We ran rMS-RPBEl on Au3Ag2 (space group I4/mmm) (remark: doubtful: it includes the strain energy of another functional's geometry) and found that its formation energy per atom is 0.0 eV per atom.
When Cu$_{2}$AuPd$_{2}$ (space group Cmcm) is calculated with vdW-DF3-opt2, the formation energy per atom is -0.1 eV per atom.
When WTiTaZrC$_{4}$ (space group Cm) is calculated with PET-OMat-S (machine-learned potential), the formation energy per atom is -0.6 eV per atom.
When AlFe$_{3}$Nb$_{2}$ (space group P6$_{3}$/mmc) is calculated with optB88-vdW (remark: doubtful: it includes the strain energy of another functional's geometry), the formation energy per atom is -0.3 eV per atom.